Simulation summary

an O dangling bond (backed by two Al) with added H near the interface of amorphous Al2O3 on monolayer MoS2, 1.2 Å into the amorphous Al2O3 from interface 1
functional: HSE06+D3(BJ)
remark: one site in one model; shallow levels aren't counted; a lower structure may be missing
stable charge across the gap of monolayer MoS2: 0.00 e